Calculated properties

[PBEsol] IrSnSe(010) (space group P2₁/c, #14), 9.5 Å thick film: surface energy per unit area = 1.27 J m⁻²
[mBEEF] TaIr, (101) film, t_film ≈ 11 Å, surface ∥ parent {210}_cubic: DOS within ~0.2 eV of EF = 0.874 states/eV per atom